Calculations on AlTiBrCl5 [P1] with r2SCAN (remark: doubtful: the cells may differ in a second way, such as a distortion that only some of them made, so their differences needn't come from the stated change) yield a TiAlBr6–TiAlCl6 mixing energy (R-3 endmembers as reference) of -11.09 meV/atom.